First-principles data

Within PBEsol on HSE06 geometries, a Pd_Zr center in baddeleyite (ZrO2) (charge +1, spin 1/2, about C1 symmetry, nucleus: Zr with 7 O at 2.03 to 2.39 Å, 2.39 Å from the atom with the most spin) (remark: not checked against measurements; a lower, rearranged state exists) is found to have a CQ(⁹¹Zr) of -38.3 MHz.